Task: estimate the rev-vdW-DF2 result for Ti adatom layer on TiN(100) terminated by both N and Ti atoms (1.07 nm² of surface per periodic cell).
Answer: φ (coverage 0.9 nm⁻²) 3.04 eV, mean net charge per adsorbate from Bader analysis, coverage 0.9 per nm² 0.73 e, φ (coverage 11.2 nm⁻²) 4.08 eV, mean net charge per adsorbate from Bader analysis, coverage 11.2 per nm² 0.38 e, φ (coverage 14.0 nm⁻²) 4.04 eV and mean net charge per adsorbate from Bader analysis, coverage 14.0 per nm² 0.26 e

Task: estimate the harmonic transition-state theory on rev-vdW-DF2 result for the splitting of SiI3N(CH3)2* into N(CH3)2* and SiI3* on the tetragonal MoSi2(112) surface with silicon as the outermost layer (remark: this method missed its lab check on barriers; only an estimate, as no saddle converged; further bonds break past the saddle).
Answer: log10(k_f/s⁻¹) at 200 °C 7.7, log10(k_f/s⁻¹) at 300 °C 8.8, log10(k_f/s⁻¹) at 400 °C 9.6, log10 of the site-normalized backward rate constant in s⁻¹ at unit coverages, 300 °C -2.6 and log10 of the reactive sticking coefficient at 300 °C -0.7

Task: estimate the HSE06 result for S at a substitutional site paired with Sn at a substitutional site in silicon (Si) (net magnetization 0 μB (q = +2), 1 μB (q = +1)) (remark: such values missed their lab check).
Answer: lattice relaxation energy in charge state +2, starting from the relaxed structure of charge state +1 0.03 eV, electron–phonon coupling strength (Huang–Rhys factor) in charge state +2, from the geometry of charge state +1 1.4, effective vibrational energy ħΩ of the charge +2 state along the +2/+1 configuration coordinate 25 meV, lattice relaxation energy in charge state +1, starting from the relaxed structure of charge state +2 0.03 eV, electron–phonon coupling strength (Huang–Rhys factor) in charge state +1, from the geometry of charge state +2 1.3 and effective vibrational energy ħΩ of the charge +1 state along the +2/+1 configuration coordinate 23 meV

Task: estimate the r2SCAN result for wurtzite-phase Al0.67Sc0.33N in which 2.08% vacancies on the cation sublattice are compensated by 2.08% vacancies on the nitrogen sublattice (zero stress, one Al31Sc16N47 special quasirandom structure (SQS), single-domain).
Answer: d33 24.5 pm/V, d31 -8.4 pm/V, d15 -2.1 pm/V and d33,f of a substrate-clamped film along the c axis 13.49 pm/V

Q: What does harmonic transition-state theory on optB88-vdW//rev-vdW-DF2 give for the reaction CH3CH2C* → CH3CHC* + H* on Si-terminated PtSi(011) (axes b < a < c) (remark: the same calculation in rev-vdW-DF2 missed its lab check on barriers; the surface itself rearranges)?
A: The log10(k_f/s⁻¹) at 200 °C is 5.7, the log10(k_f/s⁻¹) at 300 °C is 7.0, the log10(k_f/s⁻¹) at 400 °C is 7.8 and the log10 of the site-normalized backward rate constant in s⁻¹ at unit coverages, 300 °C is 3.5.

Task: estimate the r2SCAN result for an O atom (bonded to 1 Ga and 3 Zn; 2.48 Å from the defect) at an O vacancy holding two H (charge 0; as two H on metals; the missing O was bonded to 3 In and 1 Ga; nearest metals Ga at 1.7 Å, In at 2.1 Å, In at 2.3 Å, In at 2.6 Å and Zn at 3.4 Å) in amorphous InGaZnO4 (remark: such values missed their lab check; a learned potential made the glass).
Answer: ¹⁷O quadrupolar coupling constant C_Q -3.73 MHz and η (EFG) 0.14

Q: What does r2SCAN give for a Zn atom (bonded to 4 O; 2.75 Å from the defect) at interstitial H (charge -1; as a hydroxyl; nearest metals Zn at 2.3 Å, Zn at 2.4 Å, In at 2.5 Å, Zn at 2.8 Å and Zn at 3.1 Å) in amorphous In-Ga-Zn-O (In:Ga:Zn = 1:1:2) (remark: such values missed their lab check; a learned potential made the glass; metals trap two of the electrons, and in HSE06 such forms are almost never as stable as charge +1)?
A: The ⁶⁷Zn quadrupolar coupling constant C_Q is 16.4 MHz and the η (EFG) is 0.41.

Task: estimate the r²SCAN+rVV10 result for the reaction [C6H5N]H* + Hf(NMe2)4 → [C6H5N]Hf(NMe2)3* + HNMe2 (Hf(NMe2)4 = tetrakis(dimethylamido)hafnium) at a full inhibitor layer of aniline (bound by aniline + OH* → C6H6N* + H2O; 2.7 per nm²), less one molecule per cell, on amorphous MoO3 with an OH density of 4.1 nm⁻², as a model of native Mo oxide (cell footprint 1.46 nm²) (remark: not checked against measurements; a higher saddle may lie on the way; a structure isn't fully relaxed; from a constrained structure, not a true saddle; its electronic state is in doubt; one patch of a glass that a learned potential made).
Answer: apparent activation energy relative to the separated reactants -0.82 eV and reaction barrier from the adsorbed state 1.04 eV

Task: estimate the r²SCAN+rVV10 result for Hf(OiPr)4 adsorbed on hydroxylated α-Al2O3(0001), with 15.3 bridging OH per nm² (0.73 intact molecules per nm²).
Answer: d_min(Hf_ads-O_surf) 2.29 Å, smallest H-acceptor separation among surface-donated O-H···O hydrogen bonds 1.79 Å, maximum change in Hf–O bond length upon adsorption 0.090 Å and maximum change in C–O bond length upon adsorption 0.021 Å

Task: estimate the PBEsol result for layered hexagonal (held flat) Zn0.67Mg0.33O with uncompensated vacancies on 2.08% of the O sites (stress-free, Zn32Mg16O47 SQS supercell, one configuration) (remark: not checked against measurements).
Answer: cell length a 3.436 Å and unit-cell parameter c 4.361 Å

Q: What does rev-vdW-DF2 give for the reaction Ni(iPr-dad)2(g) + 3 SiH2I2(g) → NiSi2(s) + 2 CH3CN(g) + SiI2(g) + 5 C2H2(g) + 2 HCN(g) + 8 H2(g) + 4 HI(g) (iPr-dad: 1,4-diisopropyl-1,4-diazabutadiene) (remark: this method missed its lab check, putting depositions too far uphill)?
A: The ΔE_rxn (electronic) is 22.48 eV, the reaction Gibbs energy at 200 °C with all gaseous species at partial pressures of 1 bar is 7.37 eV, the reaction Gibbs energy at 300 °C with all gaseous species at partial pressures of 1 bar is 4.75 eV and the reaction Gibbs energy at 400 °C with all gaseous species at partial pressures of 1 bar is 2.11 eV.

Q: What does B2GP-PLYP-D3(BJ)//ωB97X-D3(BJ) give for the gas-phase dissociative ionization e⁻ + AlMe2(StBu) → AlMe2⁺ + StBu + 2 e⁻ (remark: not checked against measurements)?
A: The E_th (thermochemical, 0 K) is 10.05 eV.